Simulation summary

The reaction O-SiMe2Cl* + NH3 → O-SiMe2(NH2)* + HCl (co-reactant's ligand exchange; following O-H* + SiMe2Cl2 → O-SiMe2Cl* + HCl; the grafted Si is bonded to one O of the surface) on α-cristobalite SiO₂(101) surface with 4.9 single silanol groups/nm² (simulation cell of area 1.63 nm²) was studied in rev-vdW-DF2//r2SCAN+rVV10 (remark: not checked against measurements), where its adsorption energy before reaction (negative if bound) equals -0.67 eV, its reaction energy (from the separated reactants to the separated products) equals 0.34 eV, its reaction energy (from the separated reactants to the separated products, at the best site found) equals 0.25 eV, its reaction energy (from the separated reactants to the adsorbed products, before desorption) equals -0.18 eV and its desorption energy of the gaseous product equals 0.52 eV. Cl trapped at a vacancy of C in W2C (space group P-31m) (the lowest of the inequivalent C sites) was studied in RPBE on rescaled r2SCAN geometries (remark: not checked against measurements; includes the vacancy's move to another kind of site), where its log10 of the vacancies per host atom needed to trap half of the Cl (100 °C) equals -12.6, its log10 of the vacancies per host atom needed to trap half of the Cl (400 °C) equals -7.4 and its log10 of the vacancies per host atom needed to trap half of the Cl (800 °C) equals -4.9. Within RPBE//rev-vdW-DF2, ScCp3 adsorbed on Al/Sc-terminated Al3Sc(111) precovered with 6.9 CH3 per nm² (A = 2.03 nm²) (remark: the same calculation in rev-vdW-DF2 missed its lab check on clean surfaces) is found to have an adsorption energy (negative if bound) of 0.36 eV. Within PBEsol at r2SCAN's lattice, Al on Y's site next to a vacancy of O in cubic Y2O3 (space group Ia-3) (charge -2, C1 symmetry, local vibrational mode: the 2nd highest of 2, mainly a stretch of O-Al) (remark: its lab check passed, but had no case like this; may lie within the host's longitudinal optical band) is found to have a harmonic wavenumber of 600 cm-1. A freestanding [110]-oriented nanowire, 1.94 nm in diameter, of cobalt disilicide (space group Fm3̄m, #225) (89-atom Co₃₀Si₅₉ repeat unit, axial transport at 300 K) was studied in RPBE on rescaled r2SCAN geometries (remark: not checked against measurements), where its ballistic conductance (Fermi level shifted by -0.2 eV) equals 26.6 G₀, its ballistic conductance (Fermi level shifted by -0.1 eV) equals 24.3 G₀, its ballistic conductance (Fermi level shifted by +0.1 eV) equals 23.4 G₀ and its ballistic conductance (Fermi level shifted by +0.2 eV) equals 23.7 G₀. Within r2SCAN+rVV10, the reaction Si-OH + H2S → Si-SH + H2O of one molecule with one Si-OH bond in amorphous SiO2 with one OH group to six Si (modelled as Si36O75H6) (at one 1.62 Å bond picked for a low product, with the attacked Si bonded to 4 O, and the leaving O to 1 H and 1 Si at an angle of 118° to the bond, in the product) (remark: the glass is a bond-switching model) is found to have a Bader charge of the attacked Si of 3.12 e and a Bader charge of the molecule's S of -0.72 e. A C atom (in C5HF6O2; bonded to 3 F and C; one of 2 alike) of reacted hexafluoroacetylacetone (enol) (split into C5HF6O2 (on Hf) and H (on O)) on amine-functionalized monoclinic HfO₂(001) bearing 3.8 bridging NH₂ and 3.8 bridging OH groups per square nanometer (areal coverage of 0.95 per square nanometer) was studied in PBEsol ΔSCF on r2SCAN+rVV10 geometries (remark: its lab check passed, but had no case like this; the surface is metastable, as it has a lower form; other products may be lower; less sure, as electrons probably drifted into a level that the hole pulls down), where its core-level C 1s binding energy (from the vacuum level of the adsorbate-free surface, calibrated to one measured line) equals 296.55 eV. Within r2SCAN meta-GGA, O diffusion along the Σ13 (320)[001] symmetric tilt grain boundary in fcc Cu (remark: this method missed its lab check) is found to have an energy of the substitutional O above the most stable state of O there of 0.12 eV and an energy of the interstitial O above the most stable state of O there of 0.00 eV. a Si dangling bond (backed by two Si and one O) near the interface of Al2O3 on Si(001) (0.6 Å into the Si from interface 2, the lower (001) face of Si against Al2O3, total charge 0, reaction: Si-H → bare Si + H on a nearby anion) was studied in r2SCAN + transition-state theory with a kT/h prefactor (remark: one path at one site in one model; the same calculation in HSE06 missed its lab check), where its log10 of the zero-point-corrected forward rate per second (at 125 °C) equals -12.4 and its log10 of the zero-point-corrected forward rate per second (at 400 °C) equals -1.8. Within r2SCAN+rVV10, a short-circuited Mo(110)/wurtzite Al₀.₆₇Sc₀.₃₃N(0001)/Mo(110) capacitor (8 cation planes thick, ordered alloy with zigzag chains of the rarer cation, bcc Mo strained to fit the film, abrupt single-domain model, with 1/3 N added for each outermost cation at its top interface, polarized toward the top interface, planes counted from the interface that the polarization points away from) (remark: not checked against measurements) is found to have a mean cation Bader charge in cation plane 1 of 2.18 e, a mean cation Bader charge in cation plane 2 of 2.23 e, a mean cation Bader charge in cation plane 3 of 2.23 e, a mean cation Bader charge in cation plane 4 of 2.23 e, a mean cation Bader charge in cation plane 5 of 2.23 e and a mean cation Bader charge in cation plane 6 of 2.22 e. Within HSE06-D3(BJ)//r2SCAN+rVV10 with a ωB97M-V cluster correction, the etch step (*Si)2(*SiF)SiF + F(g) → (*Si)(*SiF)SiF2 + *Si• (F• breaking the Si-Si back bond; biaxially strained by -2%) on (2×1) Si(100) with F on every dimer atom, one each (cell area 1.14 nm²) (remark: not checked against measurements; its electronic state is in doubt) is found to have a reaction energy (from the separated reactants to the product) of -3.44 eV. Within HSE06 hybrid DFT, a Ni atom occupying a La lattice site (Ni_La) in hexagonal lanthanum sesquioxide (space group P3̄m1, #164) (charge +1, spin 2, about Cs symmetry, nucleus: O with 1 Ni at 1.86 Å and 3 La at 2.52 to 2.67 Å, 1.86 Å from the atom with the most spin, mean of 2 alike) (remark: a lower, rearranged state exists) is found to have a principal ¹⁷O hyperfine value (smallest in size) of -5.47 MHz, a principal ¹⁷O hyperfine value (middle in size) of -14.0 MHz, a principal ¹⁷O hyperfine value (largest in size) of -20.6 MHz and a core-polarization part of the isotropic ¹⁷O hyperfine coupling of 9.83 MHz.